Calculated properties

Crystal & Space group & Case & Functional & Surface energy γ [J/m²] \\
\hline
PdNi & P-3m1 & (10-10) surface, 4.6 Å film & MACE-MPA-0 (machine-learned potential) & 1.4 \\
PtPdGeSi (010) & P21/m, No. 11 & 7.2 Å thick film & PET-MAD-S 1.6 (machine-learned potential) & 1.3 \\